DFT results

At the r2SCAN+rVV10 level, WFeGe [F-43m, No. 216] (temperature: 300) shows a lattice thermal conductivity in its best direction at 300 K by the Boltzmann equation in r2SCAN of 36.13 W/(m K), a mean lattice thermal conductivity with one isotope of each element at 300 K by the Boltzmann equation in r2SCAN of 37.93 W/(m K), a share of the heat-carrying phonons' scattering that is by four-phonon collisions at 300 K by the Boltzmann equation in r2SCAN of 2.2 %, a free path beyond which half of the heat is carried at 300 K by the Boltzmann equation in r2SCAN of 120.6 nm, a lattice thermal conductivity along a at 300 K by the Boltzmann equation in r2SCAN of 36.13 W/(m K) and a lattice thermal conductivity along b at 300 K by the Boltzmann equation in r2SCAN of 36.13 W/(m K). At the r2SCAN level, LiCaVO4 [I-4, No. 82] shows a density of 3.14 g/cm³ and a cohesive energy of 5.65 eV/atom. According to a photodiode's simulation (drift-diffusion, with HSE06's gap and AMSET on r2SCAN's bands), ordered Sn0.5Ge0.5Se2 [I-4, No. 82] (wavelength: 470, thickness: 500, diameter: 20, bias: 1.2, gap: HSE06, bands: semilocal) has a photodiode bandwidth of 24.81 GHz, a quantum efficiency at 470 nm of 98 %, a bandwidth-efficiency product of 24.29 GHz and a saturation current density of 4884.1 A/cm². At the r2SCAN level, germanium ditelluride [P2_1/c, No. 14] shows a net magnetic moment of 0.00 μB/atom.